First-principles data

* monoclinic hafnium dioxide in P21/c, interstitial Ru atom, net spin moment: 0 μB for charge 0, 1 μB for charge -1, metastable defect configuration for charge 0: DD-r2SCAN (remark: one charge is never the lowest (negative U)) transition level above valence band (0/-1) 4.88 eV, transition level below conduction band (0/-1) 1.70 eV
* gas-phase dissociation MoCpMe(CO)3 → MoCp(CO)3 + CH3: B2GP-PLYP-D3(BJ)//ωB97X-D3(BJ) (remark: not checked against measurements) bond dissociation energy at 0 K 1.96 eV
* 3C-SiC in F-43m, La on Si's site, neutral, 1 unpaired electron: HSE06 (partly with r2SCAN force constants) + T-matrix and Boltzmann transport (remark: the same calculation in r2SCAN missed its lab check; leaves out scattering by the defect's spin or reorientation; may not be converged in the phonon mesh; from a small supercell, whose images affect the defect strongly) lattice thermal conductivity at 300 K (1e17 defects/cm³) 536 W/(m K), lattice thermal conductivity at 300 K (1e18 defects/cm³) 507 W/(m K), lattice thermal conductivity at 300 K (1e19 defects/cm³) 378 W/(m K), lattice thermal conductivity at 300 K (1e20 defects/cm³) 157 W/(m K)
* clean (110) facet of Mo, tricarbonyl(cycloheptatriene)molybdenum adsorbed on a full inhibitor layer of butanal (bound by butanal → C4H7O* + ½ H2; 5.9 per nm²), surface cell area 1.54 nm², p = 10 Pa: transition-state theory on rev-vdW-DF2//r2SCAN+rVV10 (remark: not checked against measurements; with estimated vibrations) log10 of the equilibrium fractional coverage by the intact molecule, ignoring reactions (250 °C) -10.4